Zn substituting for Bi in Bi2 O12 S3 (C2/c, #15) (substituted fraction x = 1/4) was studied in PBEsol+D3 (remark: doubtful: it includes the strain energy of another functional's geometry), where its substitution energy equals 2.63 eV.